DFT-PBEsol gives ZrAgCuSn (space group F-43m) (remark: without LO-TO splitting) a highest optical phonon frequency at Γ of 156 cm⁻¹.
DFT (LDA) predicts that ordered GeS0.2Se0.6Te0.2 (space group R3m, #160) (remark: doubtful: it relaxed to a cell whose proportions differ from the given one's by over 8%) has a cell volume per atom of 22.3 Å^3/atom.
DFT-HSE06 predicts that CuGaC4P4 (space group P-43m, #215) has a theoretical electronic band gap of 3.99 eV.
AM05 predicts that ordered Mg0.25Cd0.75Se0.25Te0.75 (space group Cm, #8) has a cell volume per atom of 32.8 Å^3/atom.
PET-OMat-S (machine-learned potential) predicts that Al3P2As (space group Imm2, #44) (at 2 GPa) has a κ_l,avg (300 K) of 43.35 W/m·K and an average lattice thermal conductivity of the isotopically pure crystal at 300 K of 43.35 W/m·K.
DFT-PBEsol predicts that Nb2AuC (space group R-3m, #166) has a D(E) averaged from about 0.2 eV below to about 0.2 eV above E_F of 0.491 states/eV per atom, an average Fermi velocity of 4.860 10⁵ m/s, a Hill-averaged shear modulus G_H of 91.56 GPa, an E_Hill of 239.9 GPa, a second-order elastic constant C11 of 352.4 GPa and a second-order elastic constant C12 of 117.3 GPa.
MS-B86bl gives CaZn2Ag2 (space group I4/mmm) a D(E) averaged from about 0.2 eV below to about 0.2 eV above E_F of 0.402 states/eV per atom.
HISS gives Ag6Zn (space group C2/m, #12) a cell volume per atom of 17.3 Å^3/atom.
rVV10 predicts that FeI4 (space group Cmmm) has a calculated density of 5.633 g/cc, a mean NN distance of 2.677 Å, a lattice constant a of 8.895 Å, a unit-cell parameter b of 9.428 Å, a cell length c of 3.962 Å and an average distance from the I site to its first coordination shell of 2.685 Å.
DFT-r2SCAN predicts that Nb8Hf (space group I4/mmm, #139) (on the lattice of Nb8V) has a lowest zone-centre optic mode frequency (negative when imaginary) of 94.84 cm⁻¹.
HISS predicts that ZnLaYAl (space group F-43m, #216) (remark: without LO-TO splitting) has a highest optical phonon frequency at Γ of 226 cm⁻¹.
vdW-DF-cx predicts that VMn2 (space group I4/mmm, #139) has a theoretical electronic band gap of 0.00 eV.